Calculated properties

With GGA-PBE, we obtain for a neutral vacancy on the cesium sublattice in CsCl-type CsH (supercell of 32 atoms, under cesium-rich conditions) an energy of formation of 1.95 eV.

With GGA-PBE, we obtain for a (112̄0)-oriented rhombohedral LiMnS₂ surface (R3̄m, rhombohedral) (3.5 Å thick) (remark: not the ground state) a ⟨d_NN⟩ of 2.311 Å, a height difference between the highest and lowest nuclei in the film of 1.985 Å and a minimum interatomic distance of 2.285 Å.

With GGA-PBE, we obtain for a neutral As vacancy in In3P2As (I-4m2) (30-atom cell) (remark: doubtful: the moment doesn't fit the electron count, so bands are partly filled on this k-mesh) a calculated widest band gap in the vicinity of the Fermi level of 0.218 eV and a calculated HOMO-LUMO gap of 0.000 eV.

With r²SCAN, we obtain for trigonal GaIn₂H₉ (P3̄m1, trigonal) a density of states within about 0.4 eV of the Fermi energy of 0.100 states/eV per atom.